Simulation summary

[r2SCAN+rVV10] bilayer of MoSiGeN4 (N-Si-N-Mo-N-Ge-N from the bottom) on WSi2N4 in AbBcBbA CaAbAaC stacking, anion positions in capital letters, lowest plane first, strained to remove the lattice mismatch (remark: not checked against measurements): stacking energy relative to AbBcBbA BcCaCcB = 0.06 meV per unit cell, distance from the top atomic plane of the lower layer to the bottom atomic plane of the upper layer = 2.989 angstrom, electrostatic potential offset between vacuum plateaus (top minus bottom) = -725.4 mV, interlayer shear mode (SM) frequency for rigid layers = 16.7 cm^-1, out-of-plane rigid-layer mode frequency = 29.9 cm^-1, electron transfer from the bottom layer to the top layer = 2.99 ×10¹² cm⁻²